With r²SCAN, we obtain for interstitial H near the interface of SiO2 on relaxed Si0.75Ge0.25(001) (0.2 Å into the Si0.75Ge0.25 from interface 1, bonded to 2 Si at charge +1, bonded to 1 Si at charge -1) (remark: one site in one model; a metastable level in HSE06; its depth differs with its charge; the same calculation in HSE06 missed its lab check) a Fermi level position above the Si₀.₇₅Ge₀.₂₅ VBM where the stable charge state changes between 0 and -1 of 0.33 eV.